| formula | system | functional | remark | minimum Sn-Ru distance [angstrom] | minimum Sn-Al distance [angstrom] | q_Bader(Sn solute) [e] | grain boundary expansion relative to the clean boundary, measured along the boundary normal [angstrom] |
|---|---|---|---|---|---|---|---|
| substitutional Sn on Ru sites at the Σ3 (111)[1-10] STGB in CsCl-structured RuAl | 3.24 solute atoms/nm² | r²SCAN | the solute's site lies off the boundary plane | 2.53 | 2.74 | -0.46 | 0.31 |